bare Ge(100) slab with p(2×2) dimer buckling, Ru atom (bonded to 7 C, and to 3 Ge of the surface) of intact adsorbed Ru(EtCp)2, surface coverage 0.78 nm⁻² by r2SCAN+rVV10 (remark: partly dissociated, with a bond stretched by over 18%) => shortest Ru-C bond distance 2.20 Å, distance from Ru to its farthest bonded C neighbor 2.27 Å, shortest adsorbate–surface Ru–Ge distance 2.54 Å, Ru-Ge bond length to surface (max) 2.73 Å, vertical offset Δz from the highest non-H atom of the pre-adsorption surface 0.9 Å